DFT results

amorphous InGaZnO4 of low density (5.24 g/cm³), O atom (neighbours Ga at 1.87 Å (which has 4 O), Ga at 1.90 Å (4 O), In at 2.23 Å (6 O)), defect-free, quenched sample 1, 1 eV broadening, energy scale calibrated to ZnO's measured peak
functional: r2SCAN with half a core hole
remark: not checked against measurements; a learned potential made the glass
peak cross-section of the O K-edge absorption (1st of 3 peaks): 1.24 Mb
peak cross-section of the O K-edge absorption (2nd of 3 peaks): 0.66 Mb
peak cross-section of the O K-edge absorption (3rd of 3 peaks): 0.38 Mb